Crystal, Space group, Theory, Remark, Highest optical phonon frequency at Γ [cm⁻¹]
ordered Sn₀.₆Si₀.₄, Imm2, HSE06, without LO-TO splitting, 400
Sr₂As₂O₂Te₃, C2/m, HSE06, without LO-TO splitting, 675